First-principles data

| Crystal | Space group | Theory | Result |
|---|---|---|---|
| Sr2GeO4 | I4/mmm | DFT (r2SCAN) | median energy of the optical transitions 10.11 eV |
| PbCdSnSe3 | Imm2 | DFT-PBEsol | energy of formation -0.47 eV per atom |